Simulation summary

Within HSE06, Pb₂Sn₂HgS₅ in Cm is found to have a volume of 26.0 Å³/atom. Be2ZnHgS4 in Pm was studied in sX-LDA, where its volume equals 17.7 Å³/atom.